DFT results

Sr8AuP5 (I-4), V(P)^{0} (site 1 of 2), 28-atom supercell, referenced to the pure elements by DFT (PBEsol) => formation energy 2.95 eV
AgCu9 (Pmmm), V(Ag)^{0}, 40-atom cell, Cu-rich growth conditions by SevenNet-0 (machine-learned potential) => formation energy 1.03 eV
W2S3Te (P2/m), V(S)^{0} (site 2 of 3), 24-atom supercell, referenced to the pure elements by HSE06+D3(BJ) (remark: doubtful: it includes the strain energy of another functional's geometry) => formation energy 4.38 eV
AgSbO3 (silver metaantimonate) (C2/m), H(i)^{0}, 30-atom supercell, referenced to the pure elements by DFT-LDA (remark: doubtful: it includes the strain energy of another functional's geometry) => formation energy -0.41 eV